Calculated properties

| formula | space group | case | theory | result |
|---|---|---|---|---|
| Zn3BeTe2S2 | Cmm2 | - | DFT (PBEsol) | ρ 4.966 g/cm³; mean nearest-neighbor separation 2.312 Å; a 7.896 Å; length of lattice vector b 7.976 Å; lattice parameter c 5.570 Å; average distance from Te to its 4 nearest neighbors 2.537 Å |
| W2Ba3O9 | R-3c | rubidium replacing barium, on 1 of 6 sublattice sites | optB86b-vdW | net spin magnetisation per cell 0.999 μ_B; maximum local spin moment 0.524 μ_B |